| Crystal | Case | Functional | Remark | Energy of the conduction valley at Γ relative to the band edge (undoped host) [eV] | Change on doping in the energy of the conduction valley at Γ relative to the band edge [eV] | Energy of the conduction valley at 0.94 of the way from Γ to M relative to the band edge (undoped host) [eV] | Change on doping in the energy of the conduction valley at 0.94 of the way from Γ to M relative to the band edge [eV] |
|---|---|---|---|---|---|---|---|
| heavily Be-doped GaAlAs2 (P-4m2) with 3.12% substitution on the Al sublattice (3.4×10²⁰ cm⁻³) | ordered alloy, periodic array of neutral dopants, at the undoped r2SCAN lattice, no spin-orbit coupling | LAK on r2SCAN geometries | not checked against measurements | 0.144 | 0.002 | 0.248 | 0.007 |
| GaAlAs2 (P-4m2) with Se on 6.25% of the As sites (1.4×10²¹ cm⁻³) | ordered alloy, periodic array of neutral dopants, at the undoped r2SCAN lattice, no spin-orbit coupling | TASK on r2SCAN geometries | not checked against measurements | 0.159 | -0.039 | 0.352 | 0.026 |